Simulation summary

crystal & case & theory & density of states within about 0.2 eV of the Fermi level [states/eV per atom] & spin polarisation near the Fermi level [%] & largest spin moment on one atom [μB] \\
\hline
bcc Fe(111) surface & thickness t = 12.2 Å & DFT (PBE) & 1.117 & 17.64 & 2.787 \\